Simulation summary

crystal; case; functional; remark; result
H–Si(100)(2×1) with one Si–H bond per dimer atom; "surface Si atom (bonded to 3 Si, and to Al of the adsorbate; level with the adsorbate-free surface's top heavy atom) beside the adsorbed product of the step Si-H* + AlMe3 → Si-AlMe2* + CH4, coverage = 0.85/nm2"; PBEsol ΔSCF on r2SCAN+rVV10 geometries; "its lab check passed, but had no case like this; the product may have lower forms"; "Si 2p3/2 core ionization energy (relative to the vacuum level of the surface with no adsorbate, calibrated using one experimental peak) 103.81 eV; E_B(Si 2p3/2) − E_B(substrate Si 2p3/2) -0.18 eV"
α-cristobalite SiO2(101) with 4.9 single silanols per nm²; "Si atom (in a molecule with no bond to the surface; bonded to H and 3 N) of intact adsorbed SiH(NMe2)3, coverage 0.61 per nm²"; r2SCAN ΔSCF on r2SCAN+rVV10 geometries; its lab check passed, but had no case like this; "Si 2p3/2 core ionization energy (relative to the vacuum level of the surface with no adsorbate, calibrated using one experimental peak) 106.23 eV; E_B(Si 2p3/2) − E_B(substrate Si 2p3/2) -2.42 eV; initial-state component of the Si 2p3/2 binding energy shift with respect to the substrate line -1.95 eV; ΔBE_final(Si 2p3/2) vs. substrate peak -0.47 eV"